Computed values

According to PBEsol ΔSCF on r2SCAN+rVV10 geometries, a surface O atom (bonded to 3 Zr, and to S of the adsorbate; 0.2 Å below the adsorbate-free surface's top heavy atom) beside reacted SF4 (split into F3S (on O and Zr) and F (on Zr)) on pristine monoclinic ZrO2(-111) (coverage 0.75 per nm²) (remark: its lab check passed, but had no case like this; other products may be lower) has an O 1s binding energy (referenced to the vacuum level of the adsorbate-free surface, calibrated to one measured line) of 538.43 eV and an O 1s chemical shift referenced to the substrate's own O 1s line of 3.09 eV.